Simulation summary

## WMoGeSi3 in Amm2, No. 38, [001] axis strained uniaxially by -1.5%
DFT-PBE results
energy relative to the unstrained structure: 4.411 meV per atom
stress along the uniaxial loading direction (positive for tension): -6.905 GPa

## PVO4 in Cmmm, -2.4% biaxial strain in the (001) plane
PET-OMat-S (machine-learned potential) results
energy relative to the unstrained structure: 13.78 meV per atom
average in-plane stress (σxx + σyy)/2 (tensile > 0): -10.30 GPa

## GeSi2N4 in Cc, No. 9, biaxial ε∥ = -0.75%, (001) plane
GFN1-xTB (tight binding) results
energy relative to the unstrained structure: 1.343 meV per atom
average in-plane stress (σxx + σyy)/2 (tensile > 0): -2.670 GPa

## GeSb2Se4, sheet, -2% biaxial strain in its plane
rev-vdW-DF2 results
energy relative to the unstrained structure: 6.639 meV per atom
mean in-plane stress (σxx + σyy)/2 (negative in compression): -2.722 N/m

## In2GaAlO6 in R3, No. 146, [1-100] axis strained uniaxially by -0.75%
DFT-PBEsol results
energy relative to the unstrained structure: 0.529 meV per atom
stress along the uniaxial loading direction (positive for tension): -1.954 GPa

## P4S5 (tetraphosphorus pentasulfide) in P21/m, No. 11, applied [100]–[010] shear of +1.8%
rev-vdW-DF2 results
energy relative to the unstrained structure: 0.253 meV per atom
shearing stress: 0.199 GPa

## ZnSiN2 (zinc silicon nitride) in R3m, No. 160, biaxial ε∥ = -3%, (10-10) plane
DFT-PBEsol results
energy relative to the unstrained structure: 23.11 meV per atom
average in-plane stress (σxx + σyy)/2 (tensile > 0): -11.70 GPa

## Na3BrI2 in P-3m1, No. 164, biaxial ε∥ = +2%, (0001) plane
PET-OMAD-S (machine-learned potential) results
energy relative to the unstrained structure: 1.992 meV per atom
average in-plane stress (σxx + σyy)/2 (tensile > 0): 0.510 GPa

## Al3PAsSb in P3m1, No. 156, [11-20] axis strained uniaxially by -1%
PET-OMAD-S+D3(BJ) (machine-learned potential) results
energy relative to the unstrained structure: 0.578 meV per atom
stress along the uniaxial loading direction (positive for tension): -0.803 GPa

## anatase TiO2 in I41/amd, -1% uniaxial strain along [001]
rigid-ion Morse (force field) results
energy relative to the unstrained structure: 0.488 meV per atom
stress along the uniaxial loading direction (positive for tension): -1.380 GPa

## MgZnSnO4 in Imma, No. 74, biaxial ε∥ = +2%, (001) plane
SevenNet-0 (machine-learned potential) results
energy relative to the unstrained structure: 4.322 meV per atom
average in-plane stress (σxx + σyy)/2 (tensile > 0): 2.789 GPa

## LiNbO3 (lithium metaniobate) in P21/c, No. 14, [100] axis strained uniaxially by -0.75%
PET-OMAD-S (machine-learned potential) results
energy relative to the unstrained structure: 0.129 meV per atom
stress along the uniaxial loading direction (positive for tension): -0.473 GPa

## rutile GeO2 in P42/mnm, +1.6% uniaxial strain along [100]
DFT-PBEsol results
energy relative to the unstrained structure: 1.187 meV per atom
stress along the uniaxial loading direction (positive for tension): 2.909 GPa

## Ni4TiSiO8 in F-43m, No. 216, +1.6% strain along [001], no Poisson relaxation
rigid-ion Morse (force field) results
energy relative to the unstrained structure: 2.034 meV per atom
stress along the uniaxial loading direction (positive for tension): 3.921 GPa

## CdMnS2 in Cm, No. 8, [010] axis strained uniaxially by -0.8%
PET-OMat-S (machine-learned potential) results
energy relative to the unstrained structure: 0.198 meV per atom
stress along the uniaxial loading direction (positive for tension): -0.345 GPa

## BaSrHfZrO6 in F-43m, No. 216, biaxial ε∥ = -2%, (001) plane
SevenNet-l3i5 (machine-learned potential) results
energy relative to the unstrained structure: 13.83 meV per atom
average in-plane stress (σxx + σyy)/2 (tensile > 0): -7.805 GPa